[DFT (r2SCAN)] ordered Hf0.5Zr0.5SnSe4 in No. 2 (remark: doubtful: it includes the strain energy of another functional's geometry): alloy formation enthalpy from the P-1 parent compounds HfSnSe4 and ZrSnSe4 = 0.185 meV atom⁻¹